Crystal	System	Theory	Charge on the Al atom from Hirshfeld population analysis (HPA) [e]	net Hirshfeld charge of each methyl (CH3) ligand [e]	Hirshfeld charge on the hexafluoroacetylacetonato ligand [e]	Hirshfeld spin population on the Al atom	Hirshfeld spin density on each methyl ligand	Hirshfeld spin population on the hexafluoroacetylacetonato ligand
gaseous AlMe2(hfac)⁻	doublet, anion of: (hexafluoroacetylacetonato)dimethylaluminium	ωB97X-D3(BJ)	0.53	-0.29	-0.95	0.02	0	0.98